DFT results

1. ScZr₃P₂ in I4mm, no. 107: LAK electronic DOS in a window of about ±0.4 eV centered on the Fermi energy 0.581 states/eV per atom
2. RhPtAg in P2/m, no. 10, 1 + 1 superlattice: HSE06 electronic DOS in a window of about ±0.4 eV centered on the Fermi energy 0.825 states/eV per atom, arithmetic mean of the Voigt and Reuss shear moduli 66.06 GPa, modulus of elasticity (Hill average) 176.7 GPa, ν_VRH 0.337, polycrystalline longitudinal sound velocity 4.274 km/s, polycrystalline shear wave velocity 2.119 km/s
3. Ti₂Fe₃Pt₃ in Pmmm, no. 47: v2-sregTM (remark: doubtful) electronic DOS in a window of about ±0.4 eV centered on the Fermi energy 0.631 states/eV per atom, spin polarization near the Fermi level -67.94 %, maximum spin magnetic moment on a single atom 2.513 μ_B
4. ZrNbGa in P4/nmm, no. 129: r2SCAN electronic DOS in a window of about ±0.4 eV centered on the Fermi energy 0.770 states/eV per atom
5. D019 Ti₃Sn in P6₃/mmc, no. 194: r2SCAN electronic DOS in a window of about ±0.4 eV centered on the Fermi energy 1.106 states/eV per atom
6. Ir₂Pb₃ in P3̄m1, no. 164: AM05 electronic DOS in a window of about ±0.4 eV centered on the Fermi energy 0.498 states/eV per atom
7. ZrTiNi2Pd2 in Cmm2, 2 + 2 superlattice: TM electronic DOS in a window of about ±0.4 eV centered on the Fermi energy 0.753 states/eV per atom
8. AgRuRh₂Co₂ in Pm, no. 6, 2 + 2 superlattice: r2SCAN electronic DOS in a window of about ±0.4 eV centered on the Fermi energy 0.961 states/eV per atom, spin polarization near the Fermi level -22.92 %, maximum spin magnetic moment on a single atom 2.126 μ_B